DFT results

Be2 Cd2 Mg1 Te5 (space group I-4m2), +1.12% shear strain between [001] and [110] by GGA-PBEsol => lowest zone-center optical phonon frequency (negative if imaginary) 29.35 1/cm, ⟨ε∞⟩ 7.652, n∞ (orientational average) 2.766
In1 Rh2 Sn3 (space group Fmm2) by HSE => volume per atom 19 Å³ per atom
Br2 H3 I1 Te3 Th3 (space group Cm), on the lattice of Th3Se3H3IBr2 by r2SCAN+rVV10 => theoretical minimum direct band gap 2.292 eV
AgB (space group R-3m) by BEEF-vdW => density of states within about 0.2 eV of the Fermi energy 0.265 states/eV per atom
As1 Bi1 Lu2 (space group R-3m), -1.2% biaxial strain in the (0001) plane by HSE => theoretical Eg 0.0 eV
NiIn4 (space group Pm-3m) by r²SCAN => mass density 7.045 g cm⁻³, average nearest-neighbor distance ⟨dNN⟩ 2.686 Å, lattice parameter a 4.961 Å, ⟨dNN⟩ (Ni site, 6-fold coordination) 2.480 Å
Sc4PSe3 (space group Pm-3m), +2% biaxial strain in the (111) plane by HSE (remark: without LO-TO splitting) => highest-frequency Γ mode without LO–TO splitting 285 1/cm
delta-AuSn (space group P63/mmc), -2.4% biaxial strain in the (0001) plane by PET-OMat-S (machine-learned potential) => lowest zone-center optical phonon frequency (negative if imaginary) 52.09 1/cm